DFT-HSE06 predicts that TeOF2 [P21] has a calculated least direct gap of 5.78 eV.
DFT-HSE06 predicts that AgZnPO4 [P21/c] has a calculated least direct gap of 3.68 eV.